Calculations on GdThSb2 in R-3m with r2SCAN+rVV10 yield a formation energy of -1.23 eV atom⁻¹.

Calculations on MnSiO3 in P21/c with r2SCAN+U yield a calculated direct gap Eg^dir of 3.30 eV.